Simulation summary

MgZnSiGeO6 (R3) | SevenNet-0 (machine-learned potential) | cell volume per atom: 9.7 Å3/atom
InGaSe2 (Cm), sheet, 1 layer | LDA (remark: doubtful) | VBM depth below vacuum: 5.49 eV
B1 MgO, (001) slab, film 8.4 angstroms in thickness | PW91 | calculated band gap: 3.56 eV; vs lab value: bulk MgO (rock salt, Fm-3m): band gap 7.7 eV
Bi2Se3, 2D sheet | HSE06 | VBM depth below vacuum: 6.37 eV
1T-TiSe2 (P-3m1), 2D sheet, N = 2 layers | vdW-DF | WF: 5.39 eV
In5GaTe5Se, sheet | LAK | EA: 3.94 eV
HfPtGe2 (Pmn21), (100) slab, film 5.7 angstroms in thickness | r²SCAN (remark: doubtful: it includes the strain energy of another functional's geometry) | E_surf: 1.43 J m-2
LaYO3 (P-3m1), (11-20) slab, film 7.5 angstroms in thickness | PBE | VBM depth below vacuum: 3.84 eV
Re3Ni, (0001)-cut slab, around 9 angstroms thick, outermost nickel swapped out for platinum | MS2 | near-Fermi-level density of states (DOS, window half-width ≈ 0.2 eV): 0.561 states/eV per atom
Pt2GeSi (P21/m), (010) slab, film 5.5 angstroms in thickness | PBE | near-Fermi-level density of states (DOS, window half-width ≈ 0.2 eV): 0.470 states/eV per atom
AgGaOSe (R3m) | PBE+D3(BJ) | cell volume per atom: 16.9 Å3/atom
WTi5C6 (C2/m) | PBE | near-Fermi-level density of states (DOS, window half-width ≈ 0.4 eV): 0.268 states/eV per atom
TiPdSi (F-43m), (110) slab, film 4.1 angstroms in thickness | WC (remark: doubtful: it includes the strain energy of another functional's geometry) | E_surf: 2.09 J m-2
MgTiN2 (Pnma) | PBE+rVV10L | calculated minimum vertical band gap: 0.629 eV
rock salt TiC, (001) slab, film 4.3 angstroms in thickness | PBEsol | E_surf: 2.04 J m-2; vs lab value: TiC (Fm-3m): mean surface energy 1.19 J/m² (face)
ST12 Ge, (001) slab, H-passivated thin film, t = 5.4 Å | HSE06 | VBM depth below vacuum: 5.65 eV
CdI2-type PtSe2 | PBE | near-Fermi-level density of states (DOS, window half-width ≈ 0.2 eV): 0.246 states/eV per atom
PtCoOSe (R3m) | PBEsol | ΔH_f: -0.34 eV/atom
Hf3Ge2 (P4/mbm) | PBEsol | ΔH_f: -0.78 eV/atom
rock salt LuBi | PET-OMAD-S (machine-learned potential) | cell volume per atom: 29.8 Å3/atom
stishovite (SiO2) (P42/mnm), neutral O interstitial, 24-atom cell, Si-rich | r²SCAN (remark: doubtful: it includes the strain energy of another functional's geometry) | energy of formation: 10.09 eV
CoNiZrTiO6 (R3) | r²SCAN | maximum local spin moment: 2.588 μ_B
rutile GeO2, (001) slab, film 7.2 angstroms in thickness | PBEsol | mean nearest-neighbour distance: 1.841 angstrom | film thickness measured between the outermost atomic centers: 6.124 angstrom
wurtzite MgTe, (11-20) slab, film 11.4 angstroms in thickness | PBEsol | VBM depth below vacuum: 5.89 eV